Calculated properties

amorphous Si3N4 with 4.3 NH2 and 4.3 NH per nm², etch step (*N)SiF3 + HF(g) → *NH + SiF4(g) (HF breaking the last Si-N back bond, with a neighbouring group of the surface as the proton's relay; once the site has reacted with 2 HF), at the Si that starts bonded to F at 1.58, F at 1.58, F at 1.58 and N at 1.67 Å, whose 1.67 Å bond breaks, 1.16 nm² cell by HSE06-D3(BJ)//r²SCAN+rVV10 (remark: r2SCAN+rVV10 missed its lab check on barriers; a higher saddle may lie on the way; its edge-sharing tetrahedra may be unusually reactive; one patch of a glass that a learned potential made; one site of one small amorphous model; the surface is metastable, as it has a lower form) => E_a from an intermediate 2.63 eV, TS energy relative to isolated reactants 1.74 eV
bare AlN(10-10), ordered monolayer of the alcohol C10H5F17O (R-OH → RO* + H*, R = 1H,1H,2H,2H-perfluorodecyl, H* on a surface anion), 2.59 molecules per nm², 2 per cell by rev-vdW-DF2 (remark: this kind of calculation missed its lab check; such changes were mostly too negative) => ΔΦ (vacuum level shift, no band bending) -0.65 eV
fluorinated monoclinic HfO2(-111), with 18.3 F per nm², surface Hf atom (bonded to 3 O and 4 F, and to F of the adsorbate; 2.1 Å below the adsorbate-free surface's top heavy atom) beside intact adsorbed BF3, coverage 0.76 per nm² by HSE06 ΔSCF on r²SCAN+rVV10 geometries (remark: its lab check passed, but had no case like this; the surface is metastable, as it has a lower form; its calibration, in a metal, may not carry over; a bond of the surface opens; less sure for a transition metal in a compound) => BE(Hf 4f7/2) relative to E_vac of the surface prior to adsorption (single-line experimental calibration) 25.05 eV
Ge(111), with one H on each top Ge atom, ordered monolayer of the alkene C14H28 (Ge-H* + R-CH=CH2 → Ge-CH2CH2R*, R = dodecyl), 3.61 molecules per nm², 1 per cell by rev-vdW-DF2 (remark: not checked against measurements) => reaction energy per molecule relative to the uncoated surface and gas-phase molecules (negative = favorable) -2.26 eV, area-normalised energy of reaction between the uncoated substrate and the vapour (negative when exothermic) -8.1 eV/nm²
Sn_In-substituted γ-InSe (R3m) at an Sn fraction of 2% on the In site, 3.4×10²⁰ cm⁻³, bulk layered crystal, periodic array of neutral dopants, site beside 3 Se and 1 In (in its layer's upper half, along z), at the undoped r2SCAN+rVV10 lattice, site symmetry m, no spin-orbit coupling by TASK on r²SCAN+rVV10 geometries (remark: not checked against measurements; another form is close in energy, and other methods may prefer it) => supercell magnetic moment per dopant atom 1 μ_B, spin magnetic moment at the Sn site 0.12 μ_B, mag. moment on the atoms bonded to Sn 0.31 μ_B
shorted metal-ferroelectric-metal structure of Pca2_1 Hf0.5Zr0.5O2(001) with Mo(110) as top and bottom electrodes, 8 cation planes thick, ordered alloy, bcc Mo strained to fit the film, abrupt single-domain model, polarization counted from cubic fluorite, with Sc in place of all the outermost cations and 1/2 O removed for each outermost cation at its top interface by r²SCAN+rVV10 (remark: not checked against measurements) => up-minus-down polarization difference in n-type SBH, averaged over both electrodes -0.87 eV, E_up − E_down per unit area -0.58 J m-2, voltage on the top electrode that equalizes the depths of the two ferroelectric wells, to first order 0.67 V
monoclinic gallia, fluorine-on-oxygen substitution complexed with a zinc-on-gallium substitution, charge +1, spin 1/2, on the Ga site with 4 O at a mean 1.84 Å and the O site with 3 Ga at a mean 1.91 Å, about C1 symmetry, nucleus: Ga with 4 O at 1.82 to 1.90 Å, 1.9 Å from the atom with the most spin by DD-PBE0 on HSE06 geometries => C_Q(⁶⁹Ga) 30.6 MHz, N↑ − N↓ in the atom's Voronoi cell -0.005 electrons
a-SiO2 surface at a coverage of 4.1 OH/nm², band of the Si-O stretch of OH bonded to Si (mixed with the bend of OH bonded to Si; motion of the slab's own bonds; the highest in wavenumber of 3 such; one mode per cell) at the reacting site before the step O-H* + O-SiMe2(NMe2)* → (O)2SiMe2* + HNMe2 (earlier: SiMe2(NMe2)2 binds at O-H and loses NMe2 as HNMe2), A_cell = 1.5 nm² by r²SCAN+rVV10 (remark: such values missed their lab check in r2SCAN+rVV10; one small patch, and a learned potential made the glass) => harmonic normal-mode frequency 1046 cm⁻¹
reaction Ti(CH3CH(CH3)O)4* → Ti(CH3CH(CH3)O)3(CH3C(CH3)O)* + H* on Si-terminated C54-TiSi2(111) precovered with 17.6 Ti per nm², lateral cell area: 1.82 nm² by harmonic transition-state theory on RPBE//rev-vdW-DF2 (remark: the surface itself rearranges; only an estimate, as no saddle converged; may be too fast, as any rise to the separated fragments isn't counted) => common logarithm of the reaction probability per molecule striking the surface from the gas at 300 °C 0.0
gas-phase ligand exchange Ru(Me-amd)2(CO)2 + BCl3 → Ru(Me-amd)Cl(CO)2 + BCl2N(C(CH3)(NCH3))(CH3), Me-amd: N,N'-dimethylacetamidinate by PW6B95-D3(BJ)//ωB97X-D3(BJ) (remark: not checked against measurements) => singlet TS enthalpy at 298 K with respect to the isolated reactants (step 2 of 2) -28.6 kJ/mol
gaseous HfF4(SMe2), name: (dimethyl sulfide)tetrafluorohafnium by binary-encounter-Bethe (BEB) theory on G0W0 levels//ωB97X-D3(BJ) (remark: not checked against measurements) => electron collisional ionisation rate coefficient in a Maxwellian plasma with kT_e = 2 eV 1.6e-16 m³/s, electron collisional ionisation rate coefficient in a Maxwellian plasma with kT_e = 3 eV 1.8e-15 m³/s, electron collisional ionisation rate coefficient in a Maxwellian plasma with kT_e = 5 eV 1.5e-14 m³/s, electron collisional ionisation rate coefficient in a Maxwellian plasma with kT_e = 10 eV 9.6e-14 m³/s
wurtzite AlN with Mg on 25% of the cation sites and Zr on 25% of the cation sites, with the dopants filling adjacent basal planes in turn, stress-free, Al24Mg12Zr12N48 cell, lowest unconstrained path found for polarization reversal in 48 formula units by HSE06 on r²SCAN+rVV10 geometries (remark: not checked against measurements; its saddle is one of uniform reversal) => ferroelectric switching barrier 45.8 meV per formula unit
SiGe (F-43m) at a substitutional Zn doping level of 3.7×10²⁰ cm⁻³ (Si-site dopant fraction x = 1.56%), periodically doped ordered alloy, neutral impurities, r2SCAN cell parameters from before doping, excluding SOC by TASK on r²SCAN geometries (remark: not checked against measurements) => dopant-induced VB edge shift (host-core reference) 0.202 eV, spectral weight retained by the valence band edge 78 %, Zn character at the top of the valence band 5.5 %, CBM shift upon doping, with host-core alignment 0.045 eV, unfolded weight at the conduction band edge E_c 98 %, CBM weight on Zn 0.3 %
hydroxylated m-ZrO2(001) with 7.5 bridging OH/nm², band of the O-H stretch of hydrogen-bonded OH bonded to two Zr (the higher in wavenumber of 2 such; 2 modes per cell) at the reacting site after the step O-H* + SiMe3(NMe2) → O-SiMe3* + HNMe2, A_cell = 1.1 nm² by rev-vdW-DF2 (remark: the product may have lower forms) => d_avg of the bonds involved in the stretching mode 0.994 Å
amorphous In-Ga oxide (In:Ga = 2:1), In atom (bonded to 6 O at 2.06 to 2.44 Å), defect-free, quenched sample 7 by HSE06 on r²SCAN geometries (remark: such values missed their lab check, which had only other elements; a learned potential made the glass) => ¹¹⁵In C_Q -193 MHz
amorphous Al2O3/amorphous SiO2 heterostructure, O atom (bonded to 2 Si at 1.59 to 1.62 Å with an angle of 143°; 3.4 Å from the defect's centre; 1.0 Å into the amorphous SiO2 from the interface) at interstitial H (charge +1; 2.3 Å into the amorphous SiO2 from the interface) in a stack by PBEsol ΔSCF on HSE06 geometries (remark: atoms' shifts narrowly missed their lab check; one small model of the interface; includes a wider rearrangement of the stack; includes this model's interface dipole) => O 1s core-level shift with respect to the mean binding energy in the interior of a-Al2O3 without the defect 1.00 eV, ΔE_init(O 1s) relative to the mean binding energy inside defect-free a-Al2O3 0.44 eV, screening contribution to the O 1s binding-energy shift with respect to the average inside the a-Al2O3 without the defect 0.56 eV